Simulation summary

LDA run on tetragonal AuCuSn (space group I4/mmm), +3% isotropic strain within the (001) plane finished: density of states within about 0.2 eV of the Fermi energy = 0.315 states/eV per atom, average in-plane normal stress (+ tensile, − compressive) = 3.029 GPa